HSE06 with spin–orbit coupling run on Zn3In2S6 [P3m1], electrons finished: (PF/τ)_max (600 K, abs(S) ≥ 100 μV/K) = 4.2 ×10¹⁰ W/(m K² s), (PF/τ)_max (900 K, abs(S) ≥ 100 μV/K) = 6.9 ×10¹⁰ W/(m K² s)